Ga2 Pd2 Pt1 Rh1, (110)-oriented slab, about 7 Å thick (on the ordered crystal's own axes), with In for the outermost Ga by HSE → work function 4.37 eV
RbK3Au2P2 (space group Pm), neutral P vacancy (site 1 of 2), 32-atom cell, from the pure elements by r2SCAN+D3(BJ) → defect formation energy 3.05 eV